Computed values

NaLiZn3Te4 in F-43m (2 + 2 superlattice) was studied in DFT (PBE), where its calculated band gap Eg equals 1.28 eV.
monoclinic CdHg₄MgSe₆ in C2 (superlattice with 1/1 periodicity) was studied in MACE-MPA-0 (machine-learned potential) (remark: doubtful: it relaxed to a cell whose proportions differ from the given one's by over 8%), where its bulk modulus equals 18 GPa.
A 2D sheet of GaTe was studied in r²SCAN+rVV10 (remark: doubtful: it includes the strain energy of another functional's geometry), where its formation energy from the elements equals -0.36 eV/atom.
rhombohedral Mg₂STe in R3m was studied in DFT (PBEsol), where its formation energy from the elements equals -1.06 eV/atom.